Simulation summary

a collision-limit estimate on r2SCAN-D4//PBE0-D3(BJ) gives the gas-phase reaction AlMeCl2(AsH3) → AlMeCl2 + AsH3 (remark: not checked against measurements) a log10 of an upper bound on the high-pressure rate constant in s⁻¹ (200 °C) of 12.2.
a collision-limit estimate on PBE0-D3(BJ) predicts that the gas-phase reaction HfF(OMe)3 → Hf(OMe)3 + F (remark: not checked against measurements) has a log10 of an upper bound on the high-pressure rate constant in s⁻¹ (200 °C) of -53.3, a log10 of an upper bound on the high-pressure rate constant in s⁻¹ (300 °C) of -40.8 and a log10 of an upper bound on the high-pressure rate constant in s⁻¹ (400 °C) of -32.1.
a collision-limit estimate on CCSD(T)//PBE0-D3(BJ) predicts that the gas-phase reaction GaCl2(OAc) → GaCl2 + OAc (remark: not checked against measurements; the program warned about an electronic state) has a log10 of an upper bound on the high-pressure rate constant in s⁻¹ (200 °C) of -30.9, a log10 of an upper bound on the high-pressure rate constant in s⁻¹ (300 °C) of -22.1 and a log10 of an upper bound on the high-pressure rate constant in s⁻¹ (400 °C) of -15.9.
a collision-limit estimate on PBE0-D3(BJ) gives the gas-phase reaction [Li(OMe)]2 → 2 Li(OMe) (remark: not checked against measurements) a log10 of an upper bound on the high-pressure rate constant in s⁻¹ (400 °C) of -1.5.
a collision-limit estimate on ωB97M-V//PBE0-D3(BJ) gives the gas-phase reaction Zr(OH)(OMe)3 → Zr(OH)(OMe)2 + OMe (remark: not checked against measurements) a log10 of an upper bound on the high-pressure rate constant in s⁻¹ (200 °C) of -32.9, a log10 of an upper bound on the high-pressure rate constant in s⁻¹ (300 °C) of -23.9 and a log10 of an upper bound on the high-pressure rate constant in s⁻¹ (400 °C) of -17.5.
a collision-limit estimate on ωB97M(2)//PBE0-D3(BJ) predicts that the gas-phase reaction InMe2(CF3) → InMe2 + CF3 (remark: not checked against measurements) has a log10 of an upper bound on the high-pressure rate constant in s⁻¹ (200 °C) of -11.9, a log10 of an upper bound on the high-pressure rate constant in s⁻¹ (300 °C) of -6.6 and a log10 of an upper bound on the high-pressure rate constant in s⁻¹ (400 °C) of -2.9.
a collision-limit estimate on PBE0-D3(BJ) predicts that the gas-phase reaction SnCpMe3 → SnMe3 + Cp (remark: not checked against measurements) has a log10 of an upper bound on the high-pressure rate constant in s⁻¹ (300 °C) of -2.0 and a log10 of an upper bound on the high-pressure rate constant in s⁻¹ (400 °C) of 1.2.